compound	space group	system	theory	remark	substitution energy [eV]
Sn2Ge2SeTe3	Pm	In substituting for Sn (8-fold site), 1 in 8	rev-vdW-DF2	-	0.33
TaVC	P-3m1	Zr substituting for vanadium, on 1 of 8 sublattice sites	r²SCAN	-	0.32
SnSi5Ge5C	Pm	Sb substituting for Si (site 1 of 5), 1 in 10	PET-OMAD-S (machine-learned potential)	-	-0.09
Pb<sub>2</sub>ZrTiO<sub>6</sub>	Pmm2	Tl substituting for Pb, on 1 of 8 sublattice sites	r²SCAN	doubtful: it includes the strain energy of another functional's geometry	2.10
Nb<sub>2</sub>AsP	P1	Hf substituting for Nb (site 2 of 4), on 1 of 12 sublattice sites	GGA-PBEsol	-	-0.19
CdS	R3m	In substituting for Cd, under -0.75% of biaxial strain in the (111) plane, 1 in 16	PBE+D3(BJ)	doubtful: it includes the strain energy of another functional's geometry	0.81
Sn<sub>2</sub>S<sub>3</sub>Se	P3m1	Cl substituting for S (site 3 of 3), on 1 of 12 sublattice sites	PET-OMat-S+D3(BJ) (machine-learned potential)	-	-0.66
chalcopyrite CuAlS<sub>2</sub>	I-42d	Ga substituting for Al, on 1 of 8 sublattice sites	DFT-LDA	-	0.96
FeAu<sub>7</sub>	I4/mmm	vanadium substituting for Fe, on 1 of 4 sublattice sites	PET-OMat-S (machine-learned potential)	doubtful	-0.31
B1 ZrN	-	S substituting for N, on 1 of 16 sublattice sites	GGA-PBEsol	doubtful	2.36
CuCr<sub>2</sub>Se<sub>4</sub>	I4<sub>1</sub>/amd	Ti substituting for Cr, on 1 of 8 sublattice sites	PET-OMat-S (machine-learned potential)	-	-1.70
Se	P3<sub>1</sub>21	substitutional Bi impurity, on 1 of 27 sublattice sites	MACE-MPA-0+D3(BJ) (machine-learned potential)	doubtful: it relaxed to a cell whose proportions differ from the given one's by over 8%	-0.24
Zr<sub>3</sub>O	P6<sub>3</sub>22	W substituting for Zr, on 1 of 18 sublattice sites	PET-OMAD-S (machine-learned potential)	-	2.09
Ta3CN2	R32	Bi substituting for Ta, 1 in 12	GGA-PBEsol	-	5.98
RuCo<sub>5</sub>Al<sub>6</sub>	P4/mmm	Mn substituting for Co (site 1 of 3), on 1 of 10 sublattice sites	PET-OMat-S (machine-learned potential)	-	0.91
Mo2S3Te	P-6m2	As substituting for Te, 1 in 6	DFT-LDA	doubtful: it includes the strain energy of another functional's geometry	-0.18